Computed values

aqueous-phase Si–H bond breaking induced by F⁻ in the Si(SiH₃)F₂–H cluster representing Si, 3 extra explicit H2O, [etchant] = 1 M, associative pathway by LC-ωPBE-D3(BJ)/SMD//B3LYP-D4 (remark: this method missed its lab check) -> G(reactant complex) − G(separated reactants) at 25 °C 41.2 kJ mol⁻¹, Gibbs energy of the first transition state relative to the separated reactants (Si-F forms and Si-O forms, 25 °C) 83.5 kJ/mol, free energy of the adduct intermediate relative to the isolated reactants at 25 °C 24.2 kJ mol⁻¹, TS2 free energy referenced to the infinitely separated reactants (Si–H bond rupture and 3-fold H transfer, 25 °C) 78.1 kJ mol⁻¹, relative free energy of the product complex (PC) at 25 °C, with the sum of the isolated reactants set to zero -96.1 kJ mol⁻¹
aqueous-phase oxidation of Ge(SiH₃)(OH)₂-SiH₃ (a model cluster for SiGe) with H₂O₂ at the Ge-Si bond, stepwise oxidation mechanism, 3 additional explicit waters, etchant concentration 1 mol/L by r²SCAN-D4/SMD//B3LYP-D4 (remark: this method missed its lab check) -> G(reactant complex) − G(separated reactants) at 25 °C 10.1 kJ mol⁻¹, ΔG(separated reactants → TS1) for Si-O formation with 2 H transfers at 25 °C 64.6 kJ mol⁻¹, Gibbs energy at 25 °C of intermediate 1 (bond not yet cleaved) with respect to the infinitely separated reactants 62.8 kJ mol⁻¹, free energy of the second transition state (Ge–Si bond breaking) relative to the isolated reactants at 25 °C 68.3 kJ mol⁻¹, ΔG(INT2) vs. separated reactants (bond broken, site left vacant, 25 °C) 32.9 kJ mol⁻¹, Gibbs energy of the third transition state relative to the separated reactants (Ge-O forms, O-O breaks and 2 H transfers, 25 °C) 42.8 kJ/mol
OH⁻ attack in aqueous solution that breaks the Si–Si bond of SiF-Si below the dimer of a nine-atom Si(100) cluster passivated with hydrogen, 3 extra explicit H2O, [etchant] = 1 M, associative pathway by ωB97M-V/C-PCM//B3LYP-D4 (remark: this method missed its lab check) -> G(reactant complex) − G(separated reactants) at 25 °C 41.8 kJ mol⁻¹, ΔG_TS1 referenced to the separate reactants (Si–O bond making and H transfer, T = 25 °C) 37.6 kJ mol⁻¹, free energy of intermediate 1 (adduct) at 25 °C with respect to the separated reactants -29.9 kJ mol⁻¹, G(TS2) − G(separated reactants) for the Si–Si bond-breaking step at 25 °C -12.7 kJ mol⁻¹, Gibbs free energy of the second intermediate (bond cleaved, new group on the central atom) relative to the separated reactants at 25 °C -23.4 kJ mol⁻¹, relative Gibbs energy of the third transition state (hydrogen transfer, 25 °C, separated reactants = 0) -10.8 kJ mol⁻¹
aqueous cleavage of the B-N bond of B(OH)2-NHB(NH2)2 (a cluster model of boron nitride) by water, associative reaction in pure water with 3 more waters included explicitly by DLPNO-CCSD(T)/CBS//B3LYP-D4 plus ωB97M-V/SMD solvation (remark: this method missed its lab check) -> G(reactant complex) − G(separated reactants) at 25 °C 25.5 kJ mol⁻¹, free energy of intermediate 1 (adduct) at 25 °C with respect to the separated reactants 67.5 kJ mol⁻¹, ΔG(separated reactants → TS2) at 25 °C with 3 H transfers in TS2 101.3 kJ mol⁻¹, ΔG(IM2) relative to isolated reactants (adduct, T = 25 °C) 16.1 kJ mol⁻¹, Gibbs free energy of TS3 (B-N bond cleavage) relative to the separated reactants at 25 °C 28.8 kJ mol⁻¹, relative free energy of the product complex (PC) at 25 °C, with the sum of the isolated reactants set to zero -2.6 kJ mol⁻¹
the aqueous cleavage of the Si-N bond of Si(NH2)(OH)2-N(SiH3)2 (a cluster model of silicon nitride) by H3PO4, 3 further explicit waters, etchant at 1 mol/L, associative path by LC-ωPBE-D3(BJ)/SMD//B3LYP-D4 (remark: this method missed its lab check) -> G(reactant complex) − G(separated reactants) at 25 °C -8.5 kJ mol⁻¹, G_rel of the 1st TS (forming Si–O bond, 25 °C, zero at separated reactants) -1.1 kJ mol⁻¹, free energy of intermediate 1 (adduct) at 25 °C with respect to the separated reactants -25.3 kJ mol⁻¹, Gibbs free energy of the second transition state (H transfer) relative to the separated reactants at 25 °C 18.5 kJ mol⁻¹, ΔG(IM2) relative to isolated reactants (adduct, T = 25 °C) -9.8 kJ mol⁻¹, Gibbs free energy of TS3 (Si-N bond cleavage) relative to the separated reactants at 25 °C 4.5 kJ mol⁻¹
oxidation by aqueous H₂O₂ of the Si–Si bond in silicon modeled as a Si(SiH₃)₂(OH)–SiH₃ cluster, stepwise oxidation mechanism, 2 additional explicit waters, etchant concentration 1 mol/L by LC-ωPBE-D3(BJ)/SMD//B3LYP-D4 (remark: this method missed its lab check) -> G(reactant complex) − G(separated reactants) at 25 °C 17.6 kJ mol⁻¹, free energy of the adduct intermediate relative to the isolated reactants at 25 °C 98.7 kJ mol⁻¹, Gibbs free energy change from the separate reactants to transition state 2 (Si–O bond formation, Si–Si and O–O bond rupture, H transfer) at 25 °C 126.9 kJ mol⁻¹, relative free energy of the product complex (PC) at 25 °C, with the sum of the isolated reactants set to zero -496.0 kJ mol⁻¹
Si-O bond breaking by F⁻ (aqueous, SiO_xN_y cluster model Si(NHSiH₃)(OSiH₃)(OH)-OSiH₃), 3 extra explicit H2O, [etchant] = 1 M, associative pathway by ωB97M-V/SMD//B3LYP-D4 (remark: this method missed its lab check) -> G(reactant complex) − G(separated reactants) at 25 °C 25.1 kJ mol⁻¹, G_rel of the 1st TS (forming Si–F bond, 25 °C, zero at separated reactants) 34.2 kJ mol⁻¹, free energy of the adduct intermediate relative to the isolated reactants at 25 °C 22.7 kJ mol⁻¹, free energy of the second transition state (Si–O bond breaking) relative to the isolated reactants at 25 °C 66.7 kJ mol⁻¹, relative free energy of the product complex (PC) at 25 °C, with the sum of the isolated reactants set to zero 33.5 kJ mol⁻¹
aqueous cleavage of the Si-O bond of Si(CH3)3-OSi(OH)3 (a cluster model of a silylated oxide or low-k film) by water (helped by NH3), 3 additional explicit water molecules, 1 M etchant, direct pathway without adduct formation by ωB97M-V/SMD//B3LYP-D4 (remark: this method missed its lab check) -> G(reactant complex) − G(separated reactants) at 25 °C 17.0 kJ mol⁻¹, Gibbs energy of the transition state relative to the separated reactants (Si-O forms, Si-O breaks and H transfer, 25 °C) 89.9 kJ/mol, relative free energy of the product complex (PC) at 25 °C, with the sum of the isolated reactants set to zero 27.6 kJ mol⁻¹
the aqueous cleavage of the Si-N bond of Si(NH2)3-NHCH3 (a cluster model of SiCN) by water, 3 further explicit waters, in pure water, associative path by DLPNO-CCSD(T)/CBS//B3LYP-D4 plus ωB97M-V/SMD solvation (remark: this method missed its lab check) -> G(reactant complex) − G(separated reactants) at 25 °C 10.9 kJ mol⁻¹, G_rel of the 1st TS (forming Si–O bond, 25 °C, zero at separated reactants) 70.5 kJ mol⁻¹, free energy of the adduct intermediate relative to the isolated reactants at 25 °C -10.9 kJ mol⁻¹, free energy of the second transition state (Si–N bond breaking) relative to the isolated reactants at 25 °C -3.2 kJ mol⁻¹, relative free energy of the product complex (PC) at 25 °C, with the sum of the isolated reactants set to zero -56.5 kJ mol⁻¹
Ga–N bond rupture by aqueous OH⁻ attack on the [Ga(OH)₃–NH₂]⁻ cluster used to model GaN in alkali, 3 more waters included explicitly, 1 mol dm⁻³ etchant, proceeds by hydrolysis by LC-ωPBE-D3(BJ)/SMD//B3LYP-D4 (remark: this method missed its lab check; continuum solvation is poor at so high a charge; includes the metal's uptake of water; the metal may hold too few waters) -> G(reactant complex) − G(separated reactants) at 25 °C 15.4 kJ mol⁻¹, Gibbs energy of activation Δ‡G from separated reactants (gallium–nitrogen bond cleavage, T = 25 °C) 23.3 kJ mol⁻¹, relative free energy of the product complex (PC) at 25 °C, with the sum of the isolated reactants set to zero 4.8 kJ mol⁻¹
aqueous Ge–Ge bond scission in the Ge model cluster GeH(OH)₂–GeH₃ by HF, 3 extra explicit H2O, [etchant] = 1 M, associative pathway by PBE0-D3(BJ)/SMD//B3LYP-D4 (remark: this method missed its lab check) -> G(reactant complex) − G(separated reactants) at 25 °C 15.5 kJ mol⁻¹, free energy of intermediate 1 (adduct) at 25 °C with respect to the separated reactants 57.5 kJ mol⁻¹, G(TS2) − G(separated reactants) for the Ge–Ge bond-breaking step at 25 °C 139.6 kJ mol⁻¹, Gibbs free energy of the second intermediate (bond cleaved, new group on the central atom) relative to the separated reactants at 25 °C 130.2 kJ mol⁻¹, relative free energy of the product complex (PC) at 25 °C, with the sum of the isolated reactants set to zero 12.8 kJ mol⁻¹
aqueous cleavage of the Si-O bond of Si(OH)F2-OSiH3 (a cluster model of SiO2) by water (helped by NH4⁺), 3 extra explicit H2O, [etchant] = 1 M, associative pathway by r²SCAN-D4/SMD//B3LYP-D4 (remark: this method missed its lab check) -> G(reactant complex) − G(separated reactants) at 25 °C 12.0 kJ mol⁻¹, G_rel of the 1st TS (forming Si–O bond, 25 °C, zero at separated reactants) 36.1 kJ mol⁻¹, free energy of intermediate 1 (adduct) at 25 °C with respect to the separated reactants 23.0 kJ mol⁻¹, ΔG(IM2) relative to isolated reactants (adduct, T = 25 °C) 26.5 kJ mol⁻¹, Gibbs energy ΔG at 25 °C of the third intermediate (an adduct) referenced to infinitely separated reactants 41.4 kJ mol⁻¹, relative free energy of the product complex (PC) at 25 °C, with the sum of the isolated reactants set to zero 19.1 kJ mol⁻¹
aqueous-phase oxidation of GeF₃-SnH₃ (a model cluster for GeSn) with H₂O₂ at the Ge-Sn bond, stepwise oxidation mechanism, 3 additional explicit waters, etchant concentration 1 mol/L by LC-ωPBE-D3(BJ)/SMD//B3LYP-D4 (remark: this method missed its lab check) -> G(reactant complex) − G(separated reactants) at 25 °C 30.8 kJ mol⁻¹, Gibbs energy at 25 °C of intermediate 1 (bond not yet cleaved) with respect to the infinitely separated reactants 32.9 kJ mol⁻¹, Gibbs energy of the second transition state relative to the separated reactants (Ge-O forms and Sn-O breaks, 25 °C) 38.7 kJ/mol, ΔG(IM2) relative to isolated reactants (adduct, T = 25 °C) 34.2 kJ mol⁻¹, Gibbs energy of the third transition state relative to the separated reactants (Sn-O forms, Ge-Sn breaks and Ge-O breaks, 25 °C) 92.1 kJ/mol, Gibbs energy of the third intermediate relative to the separated reactants (with the bond broken and nothing in its place, 25 °C) 42.7 kJ/mol
the aqueous cleavage of the Si-O bond of SiH3-OH by HF with H3O⁺, 3 further explicit waters, etchant at 1 mol/L, its parts already together, associative path by ωB97M-V/C-PCM//B3LYP-D4 (remark: this method missed its lab check) -> G(reactant complex) − G(separated reactants) at 25 °C 23.7 kJ mol⁻¹, ΔG(separated reactants → TS1) for Si-F formation with 3 H transfers at 25 °C 47.2 kJ mol⁻¹, free energy of the adduct intermediate relative to the isolated reactants at 25 °C 7.1 kJ mol⁻¹, Gibbs free energy ΔG at 25 °C of the second transition state, in which the Si–O bond breaks and H is transferred, referenced to infinitely separated reactants 5.2 kJ mol⁻¹, relative free energy of the product complex (PC) at 25 °C, with the sum of the isolated reactants set to zero -3.8 kJ mol⁻¹
H₃PO₄-mediated Si–O bond scission in the SiO₂ model cluster Si(OSiH₃)₂F-OSiH₃ in water, 3 extra explicit H2O, [etchant] = 1 M, associative pathway by LC-ωPBE-D3(BJ)/SMD//B3LYP-D4 (remark: this method missed its lab check) -> G(reactant complex) − G(separated reactants) at 25 °C 29.2 kJ mol⁻¹, G_rel of the 1st TS (forming Si–O bond, 25 °C, zero at separated reactants) 52.2 kJ mol⁻¹, free energy of intermediate 1 (adduct) at 25 °C with respect to the separated reactants 40.7 kJ mol⁻¹, ΔG(IM2) relative to isolated reactants (adduct, T = 25 °C) 54.3 kJ mol⁻¹, relative free energy of the product complex (PC) at 25 °C, with the sum of the isolated reactants set to zero 32.8 kJ mol⁻¹
the aqueous oxidation of the Ge-Ge bond of GeH(OH)2-GeH3 (a cluster model of germanium) by H2O2, 3 further explicit waters, etchant at 1 mol/L, multistep oxidation by ωB97M-V/C-PCM//B3LYP-D4 (remark: this method missed its lab check) -> G(reactant complex) − G(separated reactants) at 25 °C 17.2 kJ mol⁻¹, free energy of the adduct intermediate relative to the isolated reactants at 25 °C 87.4 kJ mol⁻¹, relative Gibbs energy of TS2 at 25 °C (forming Ge–O, breaking Ge–Ge and O–O, separated reactants = 0) 130.5 kJ mol⁻¹, relative free energy of the product complex (PC) at 25 °C, with the sum of the isolated reactants set to zero -363.4 kJ mol⁻¹